formula & symmetry & case & functional & remark & electron effective mass m* [m_0] \\
\hline
monoclinic Al₈PAs₃Sb₄ & No. 5 & +1.5% uniaxial strain along [010], other dimensions held & PBEsol & - & 0.33 \\
orthorhombic RbSr₂BiO₅ & No. 71 & - & HSE06 & - & 0.53 \\
monoclinic C₆Cl₄Se₆Ru₂ & No. 12 & at 2 GPa & HSE06 & - & 0.75 \\
triclinic BaSc₂S₄O₁₂ & No. 2 & on the lattice of BaSc2Se4O12 & PBEsol & - & 1.39 \\
monoclinic Pb₃ZrTi₂O₉ & No. 8 & - & PBEsol & doubtful & 0.83 \\
NbVO5 & Cc & +3% uniaxial strain along [010] & PBEsol & doubtful & 1.64 \\
Ruddlesden-Popper Sr₂TiO₄ & No. 139 & +1.5% biaxial strain in the (001) plane & PBEsol & doubtful & 0.61 \\
cubic SrCdYTaO₆ & No. 216 & on the lattice of SrMgYTaO6 & PBEsol & doubtful: two programs disagree under PBEsol & 0.67 \\
orthorhombic Li₃AgI₄ & No. 38 & - & r2SCAN+SOC & - & 0.30 \\
monoclinic K₂Al₂S₃Te & No. 5 & - & HSE06 & - & 0.30 \\
trigonal MgGeIn₂O₅ & No. 156 & - & rev-vdW-DF2 & - & 0.23 \\
tetragonal Mg₂CdZn₂Se₅ & No. 119 & - & PBEsol & - & 0.12 \\
rhombohedral La₂OSeF₂ & No. 166 & at 8 GPa & r2SCAN & - & 1.36 \\
rhombohedral LuGaB₂O₆ & No. 148 & - & PBEsol & - & 0.58 \\
rhombohedral Al₅PSb₄ & No. 160 & +1.5% biaxial strain in the (0001) plane, other dimensions held & HSE06 & - & 0.17 \\
tetragonal CsNaBr₂ & No. 129 & - & PBEsol & - & 0.35 \\
trigonal Mg₄STe₃ & No. 156 & - & WC & - & 0.22 \\
C20H12As4S4 & C2/c & - & vdW-DF2 & doubtful & 3.08 \\
cubic LiTaOsSn & No. 216 & - & optB88-vdW & - & 0.42 \\
Cd7S5SeTe & R3m & - & r2SCAN & doubtful: the gap is so narrow that the bands may be inverted & 0.12 \\
monoclinic C₅RuSe₅ & No. 15 & at 2 GPa & r2SCAN+rVV10 & - & 4.23 \\
monoclinic C₅FeO₅ & No. 15 & at 3 GPa & r2SCAN+rVV10 & - & 3.41 \\
tetragonal NaCd₂GaO₄ & No. 121 & - & r2SCAN & - & 0.23 \\
triclinic C₄H₅N₃O₂ & No. 1 & - & r2SCAN+D3(BJ)-ATM & doubtful & 2.70 \\